{"compound": "Na3TeO3F3", "space_group": "R3", "method": "HSE06+BSE", "binding energy E_bind of the lowest momentum-direct exciton [eV]": 2.379, "first bright exciton energy EX [eV]": 3.256}
{"compound": "K2HOCl", "space_group": "P2_1/m, monoclinic", "system": "+2% uniaxial strain along [001]", "method": "HSE06+BSE", "binding energy E_bind of the lowest momentum-direct exciton [eV]": 1.321, "first bright exciton energy EX [eV]": 4.144, "n(589 nm) with excitonic effects": 1.681}
{"compound": "HSF", "space_group": "P2_12_12_1, orthorhombic", "method": "HSE06+BSE", "binding energy E_bind of the lowest momentum-direct exciton [eV]": 1.086, "first bright exciton energy EX [eV]": 2.626, "n(589 nm) with excitonic effects": 2.301}
{"compound": "antifluorite Rb2O", "space_group": "Fm-3m", "method": "HSE06+BSE", "binding energy E_bind of the lowest momentum-direct exciton [eV]": 0.616, "first bright exciton energy EX [eV]": 2.731, "n(589 nm) with excitonic effects": 2.160}
{"compound": "thortveitite-type Sc2Ge2O7", "space_group": "C2/m, monoclinic", "system": "+1.5% biaxial strain in the (100) plane", "method": "HSE06+BSE", "binding energy E_bind of the lowest momentum-direct exciton [eV]": 0.935, "first bright exciton energy EX [eV]": 5.373, "n(589 nm) with excitonic effects": 1.955, "experiment": "unstrained Sc2Ge2O7 (C2/m): refractive index = 1.847"}
{"compound": "r-BN", "space_group": "R3m, rhombohedral", "system": "+1% biaxial strain in the (0001) plane", "method": "HSE06+BSE", "binding energy E_bind of the lowest momentum-direct exciton [eV]": 0.836, "first bright exciton energy EX [eV]": 5.085, "n(589 nm) with excitonic effects": 2.224, "experiment": "unstrained BN (hexagonal, P63/mmc): exciton binding energy = 0.13 eV; unstrained BN (phase not stated): refractive index = 2.117 (at 589 nm, 4-coordinate polymorph)"}
{"compound": "Sr6TiO8", "space_group": "Fm-3m", "method": "HSE06+BSE", "binding energy E_bind of the lowest momentum-direct exciton [eV]": 1.437, "first bright exciton energy EX [eV]": 3.502, "n(589 nm) with excitonic effects": 2.002}
{"compound": "Ga6Ca4O13", "space_group": "I-43m, cubic", "method": "HSE06+BSE", "binding energy E_bind of the lowest momentum-direct exciton [eV]": 0.655, "n(589 nm) with excitonic effects": 1.793}